DFT results

Task: estimate the rev-vdW-DF2 result for the reaction H2* → 2 H* on Rh(211) precovered with 2.2 hfac per nm² (1.78 nm² cell, hfac: hexafluoroacetylacetonate) (remark: not checked against measurements; it may split as it lands; the layer rearranges into a lower form than its reference; the search may have missed a lower arrangement of the layer).
Answer: reaction energy with each species adsorbed separately -0.57 eV

Q: What does HSE06-D3(BJ)//r2SCAN+rVV10 with a ωB97M-V cluster correction give for the reaction Al-O-H* + Sn(NMe2)4 → Al-O-Sn(NMe2)3* + HNMe2 (next cycle's ligand exchange; following O-H* + AlMe3 → O-AlMe2* + CH4 and then O-AlMe2* + H2O → O-AlMe(OH)* + CH4 and then O-AlMe(OH)* + H2O → O-Al(OH)2* + CH4; the grafted Al is bonded to one O and one OH of the surface) on α-cristobalite SiO2(101) with 4.9 single silanols per nm² (1.63 nm² cell) (remark: not checked against measurements; the starting surface has a lower form)?
A: The reaction energy from separated reactants to separated products is -1.26 eV, the reaction energy from isolated reactants to adsorbed products (before desorption) is -1.99 eV and the gaseous product desorption energy is 0.73 eV.

Q: What does RPBE//rev-vdW-DF2 give for the reaction Ir(cod)(Cp)* → Ir(cod)* + (Cp)* on Ir(100) (cod: 1,5-cyclooctadiene) (remark: this method puts whole depositions too far uphill)?
A: The reaction energy with each species adsorbed separately is -3.29 eV.

Task: estimate the RPBE//r2SCAN+rVV10 result for the reaction C2H5* → H* + C2H4(g) (β-hydride elimination; the group's β H atom goes to a surface Al atom that is two bonds from its site) at two neighbouring top atoms (Al-C2H5 and Al-H) on AlN(0001) with H background coverage around the reaction site (H on three top atoms in four, 1.00 nm² cell) (remark: not checked against measurements).
Answer: reaction energy to the separated products 1.22 eV, reaction energy with products still adsorbed 0.91 eV and product desorption energy 0.31 eV

Task: estimate the r2SCAN+rVV10 result for the reaction O-H* + O-Ta(NMe2)4* → (O)2Ta(NMe2)3* + HNMe2 (later ligand exchange; following O-H* + Ta(NMe2)5 → O-Ta(NMe2)4* + HNMe2; the grafted Ta is bonded to one O of the surface) on hydroxylated hexagonal La2O3(0001) surface with 10.0 OH/nm² (1.20 nm² cell) (remark: not checked against measurements).
Answer: reaction energy to the separated products 1.12 eV, reaction energy to separated products at the most favorable site found -0.46 eV, reaction energy with products still adsorbed 0.14 eV and product desorption energy 0.99 eV

Task: estimate the r2SCAN+rVV10//rev-vdW-DF2 result for SiClCH₃* → SiCH₃* + Cl* on Co/Si-terminated CoSi₂(110) (remark: not checked against measurements).
Answer: reaction energy with each species adsorbed separately -0.62 eV

Q: What does PBE0-D3(BJ) on r2SCAN+rVV10 geometries give for the reaction Si-CH3 + HBr → Si-Br + CH4 of one molecule with one Si-CH3 bond in porous OSG (SiCOH) with CH3/Si = 2/3 (Si27C18O45H54 cell) (mean over 3 typical bonds) (remark: the same calculation in r2SCAN+rVV10 missed its lab check on reaction energies; the glass is a bond-switching model)?
A: The overall reaction energy from the separated molecule and glass to the reacted glass and gaseous by-product (negative if exothermic) is -0.97 eV.

Task: estimate the r2SCAN on r2SCAN+rVV10 geometries result for the reaction Y-O + NH3 → Y-NH2 + H-O of one molecule with one Y-O bond in Y2O3 in non-crystalline form (at one 2.16 Å bond picked as typical, with the attacked Y bonded to 6 O, and the leaving O to 4 Y at angles of 87°, 100° and 105° to the bond) (remark: the same calculation in r2SCAN+rVV10 missed its lab check on reaction energies; a learned potential made the glass; other bonds change too; the search is unsure in glasses with a metal; the attacked bond doesn't fully break; includes a lasting rearrangement of the glass; includes a settling of the glass itself).
Answer: energy of reaction from the separated gas molecule and glass, negative when energetically favored 1.01 eV

Task: estimate the rev-vdW-DF2 result for *N(CH3)3 → *CH3N(CH2)CH3 + *H on Ni2Al3(10-11) (Al-terminated) (remark: not checked against measurements).
Answer: reaction energy with each species adsorbed separately -0.57 eV

Q: What does rev-vdW-DF2 give for the reaction Si3H8* → SiH3SiH2SiH2* + H* on Si-terminated IrSi(011) (axes b < a < c) precovered with 2.5 CH2CHCH2 per nm² (1.57 nm² cell) (remark: not checked against measurements; it may split as it lands; the layer rearranges into a higher form than its reference, and a lower one may exist; an adsorbate has partly split; an adsorbed state may be short-lived)?
A: The reaction energy with each species adsorbed separately is -1.52 eV.

Q: What does ωB97M-V//r2SCAN+rVV10 give for the reaction CH3* + H* → CH2* + H2(g) (elimination from an adsorbed fragment; the group's H leaves with the other site's H) at two neighbouring top atoms (In-CH3 and In-H) on InN(0001) with H background coverage around the reaction site (H on three top atoms in four, 1.30 nm² cell) (remark: not checked against measurements)?
A: The reaction energy to the separated products is 1.76 eV, the reaction energy to separated products at the most favorable site found is 1.69 eV, the reaction energy with products still adsorbed is 1.59 eV and the product desorption energy is 0.17 eV.

Task: estimate the RPBE//rev-vdW-DF2 result for the reaction HI* → H* + I* on Ru(0001) precovered with 2.5 acac per nm² (1.59 nm² cell, acac: acetylacetonate) (remark: not checked against measurements; an adsorbed state may be short-lived; only a state on top of the layer, and a chemisorbed one may have been missed).
Answer: reaction energy with each species adsorbed separately -2.21 eV